With r2SCAN, we obtain for UPd₂Sn in Pnma a formation energy per atom of -0.55 eV atom⁻¹. With r2SCAN, we obtain for Rh₅ZnB₂ in Immm a formation energy per atom of -0.33 eV atom⁻¹. Calculations on TaRuPtCu in F-43m with r2SCAN yield a formation energy per atom of -0.39 eV atom⁻¹. Calculations on EuBi₂ in I4₁/amd with r²SCAN+rVV10 yield a formation energy per atom of -0.75 eV atom⁻¹. Calculations on Sc₃Pd in Cmcm with r2SCAN yield a formation energy per atom of -0.46 eV atom⁻¹. With r²SCAN+rVV10, we obtain for Cs₃Er₃US₈ in R3̄m a formation energy per atom of -2.10 eV atom⁻¹. Calculations on Na₄Ce₃PuS₈ in R3̄m with r2SCAN yield a formation energy per atom of -2.05 eV atom⁻¹. With r2SCAN, we obtain for MnCo₂ in P3̄m1 a formation energy per atom of -0.04 eV atom⁻¹. With r2SCAN, we obtain for NbVCrRu in P4mm a formation energy per atom of -0.17 eV atom⁻¹. With r2SCAN, we obtain for La₄CoRu₃Si₄ in P4̄m2 a formation energy per atom of -0.78 eV atom⁻¹. Calculations on CsRb₂AlF₆ in R3̄m with r2SCAN yield a formation energy per atom of -3.39 eV atom⁻¹. Calculations on H₃O₂ in C2/c with r²SCAN+rVV10 yield a formation energy per atom of -0.86 eV atom⁻¹. With r²SCAN+rVV10, we obtain for C₂₈H₂₀CuN₆O₈S₂ in P1̄ a formation energy per atom of -0.15 eV atom⁻¹. With r2SCAN, we obtain for Ti₂PdSi₂ in P4/mbm a formation energy per atom of -0.81 eV atom⁻¹. Calculations on Ag₁₂Zn₃Al in P4/mmm with r2SCAN yield a formation energy per atom of -0.01 eV atom⁻¹. With r2SCAN, we obtain for Ba₃IrAu in P2₁/m a formation energy per atom of -0.43 eV atom⁻¹. Calculations on Sr₆BiAs₂I₃ in C2/m with r²SCAN+rVV10 yield a formation energy per atom of -1.62 eV atom⁻¹. With r2SCAN, we obtain for NbMnPd₁₄ in P4/mmm a formation energy per atom of -0.24 eV atom⁻¹. With r2SCAN, we obtain for BaHfWN₄ in P2₁/m a formation energy per atom of -1.15 eV atom⁻¹. Calculations on Sr2Ag3AlSn4 in P-4m2 with r2SCAN yield a formation energy per atom of -0.38 eV atom⁻¹. Calculations on Mg₂NbB₆ in P6/mmm with r2SCAN yield a formation energy per atom of -0.42 eV atom⁻¹. Calculations on BaCa₂F₇ in C2/m with r2SCAN yield a formation energy per atom of -3.75 eV atom⁻¹. With r2SCAN, we obtain for Co₂RhIr₂ in P3̄m1 a formation energy per atom of 0.03 eV atom⁻¹. With r²SCAN+rVV10, we obtain for C₁₂H₈ClFN₄O₇ in P1̄ a formation energy per atom of -0.23 eV atom⁻¹. With r2SCAN, we obtain for MgZn2Ga3 in R-3m a formation energy per atom of 0.01 eV atom⁻¹. With r2SCAN, we obtain for Zr2CuAl in P4/mmm a formation energy per atom of -0.31 eV atom⁻¹. With r2SCAN, we obtain for Er₃Pt₂Ga₉ in Immm a formation energy per atom of -0.75 eV atom⁻¹. Calculations on Cs6Ho21Te34Cl in C2/m with r²SCAN+rVV10 yield a formation energy per atom of -1.70 eV atom⁻¹. With r2SCAN, we obtain for Sc₄AuGa₃ in Pmm2 a formation energy per atom of -0.71 eV atom⁻¹. Calculations on Mg5Ag2 in Ibam with r2SCAN yield a formation energy per atom of -0.11 eV atom⁻¹. Calculations on Cs₂TlNpBr₆ in Pmmn with r²SCAN+U yield a formation energy per atom of -1.81 eV atom⁻¹. Calculations on HfCoGa₅ in P4/mmm with r2SCAN yield a formation energy per atom of -0.34 eV atom⁻¹.